Calculated properties

r²SCAN gives an In-on-Mg substitution in MgY3Zn4 intermetallic (R-3m) (1 in every 4 substituted) a ΔE_sub of -0.2 eV.
r2SCAN+D3(BJ)-ATM predicts that a N-on-O substitution (next to 1 Hf and 1 Zr) in barium hafnium zirconium oxide Ba3Hf2ZrO9 (P-3m1) (1 in every 18 substituted) has a ΔE_sub of 5.6 eV.
r²SCAN gives a Hf-on-Ta substitution in tantalum tungsten germanide TaWGe (P31m) (1 in every 9 substituted) a ΔE_sub of -0.6 eV.
GGA-PBEsol gives an In-on-Sn substitution in Fe2CoSn intermetallic (F-43m) (1 in every 8 substituted) a ΔE_sub of 0.6 eV.